Computed values

| Compound | System | Functional | Remark | Result |
|---|---|---|---|---|
| decomposition of adsorbed SiHN(C(CH3)(NCH(CH3)2))(CH(CH3)2) to adsorbed N,N'-diisopropylacetamidinate and adsorbed SiH on the silicon-terminated (111) surface of CoSi2 | iPr-amd: N,N'-diisopropylacetamidinate | rev-vdW-DF2 | this method missed its lab check | activation barrier from the adsorbed reactant 1.05 eV |
| loss of one H from SiH2OC(CF3)(CHC(CF3)(O))* to form SiHOC(CF3)(CHC(CF3)(O))* and H* on copper (111) | - | RPBE//rev-vdW-DF2 | - | activation barrier from the adsorbed reactant 1.14 eV |
| the reaction C2H2* → 2 CH* on Al-terminated θ-CuAl2(001) | - | rev-vdW-DF2 | this method missed its lab check; the surface itself rearranges | activation barrier from the adsorbed reactant 1.23 eV; energy of the transition state relative to the gas-phase reactant -0.99 eV |
| MoCl4* → MoCl3* + Cl* on Mo(110) with 8.0 × 10¹⁴ Cl atoms/cm² present beforehand | periodic surface cell of 1.12 square nanometres | rev-vdW-DF2 | this method missed its lab check on clean surfaces' barriers; the layer rearranges into a higher form than its reference, and a lower one may exist; an adsorbed state may be short-lived; the barrier may be far too high, as the path may not begin at the reactant's lowest pose | activation barrier from the adsorbed reactant 0.47 eV |
| reaction Ni(tmeda)Cl2* → Ni(CH3N(CH2)CH2CH2N(CH3)CH3)Cl2* + H* on Al/Ni-terminated NiAl(110) precovered with 12.2 Al per nm² | 1.64 nm² cell, tmeda: tetramethylethylenediamine | RPBE//rev-vdW-DF2 | an adsorbed state may be short-lived; it may split as it lands; only an estimate, as no saddle converged; may be bound too weakly, as this method favours another spin | activation barrier from the adsorbed reactant 1.38 eV |
| CHNH* → CNH* + H* on the Si-terminated Mo5Si3(110) surface | - | optB88-vdW//rev-vdW-DF2 | the same calculation in rev-vdW-DF2 missed its lab check; the barrier may be too low, as DFT didn't follow the whole path; a much lower path may exist | activation barrier from the adsorbed reactant 1.24 eV |
| the reaction Ta(NH3)* → Ta(NH2)* + H* on N-terminated ε-TaN(10-11) | - | r2SCAN+rVV10//rev-vdW-DF2 | the same calculation in rev-vdW-DF2 missed its lab check; the barrier may be too low, as DFT didn't follow the whole path | activation barrier from the adsorbed reactant 0.33 eV |
| reaction CoCp2* → Co(Cp)* + (Cp)* on Co(0001) | - | RPBE//rev-vdW-DF2 | it probably has a faster way to split; the saddle is mainly another motion than the bond's breaking | activation barrier from the adsorbed reactant 1.58 eV; energy of the transition state relative to the gas-phase reactant 1.45 eV |
| SiH2SiH2_ads → 2 SiH2_ads on PtSi(011) (Si-term., b < a < c) | - | r2SCAN+rVV10//rev-vdW-DF2 | the same calculation in rev-vdW-DF2 missed its lab check | activation barrier from the adsorbed reactant 1.03 eV |
| splitting of CHCHCHC* into co-products CHCHC* and CH* on the (10-11) face of ruthenium | - | RPBE//rev-vdW-DF2 | - | activation barrier from the adsorbed reactant 0.77 eV |
| cyclo[CH(SiI3)CHCHCHCH]* -> (Cp)* + SiI3* on Si-terminated NiSi2(111) | - | optB88-vdW//rev-vdW-DF2 | the same calculation in rev-vdW-DF2 missed its lab check; a lower path, on which other bonds change too, may exist | activation barrier from the adsorbed reactant 1.37 eV; energy of the transition state relative to the gas-phase reactant -0.43 eV |
| the reaction Al(Me-amd)Cl2* → AlCl2* + Me-amd* on Al/Ir-terminated IrAl(110) | Me-amd: N,N'-dimethylacetamidinate | optB88-vdW//rev-vdW-DF2 | the same calculation in rev-vdW-DF2 missed its lab check; the top lies below the separated reactants or products | activation barrier from the adsorbed reactant 0.15 eV; energy of the transition state relative to the gas-phase reactant -2.00 eV |
| dissociation of adsorbed Hf(NH3) into Hf* and NH3* on Hf/N-terminated HfN(100) | - | RPBE//rev-vdW-DF2 | the program warned about an electronic state | activation barrier from the adsorbed reactant 0.80 eV |
| dissociation of adsorbed CH3NC(CH3)O into adsorbed CH3C(O)NCH2 and H on Ir(111) | - | rev-vdW-DF2 | this method missed its lab check | activation barrier from the adsorbed reactant 0.83 eV |
| reaction Ir(cyclo[CCHCHCHCH])* → Ir* + cyclo[CCHCHCHCH]* on Si-terminated IrSi(011) (axes b < a < c) | - | RPBE//rev-vdW-DF2 | the saddle has no imaginary mode on a rigid slab | activation barrier from the adsorbed reactant 1.66 eV |
| dissociation of adsorbed Mo(NH3)Cl5 into adsorbed Mo(NH3)Cl4 and Cl on Mo/N-terminated β-Mo2N(001) | - | RPBE//rev-vdW-DF2 | further bonds break past the saddle | activation barrier from the adsorbed reactant 0.90 eV |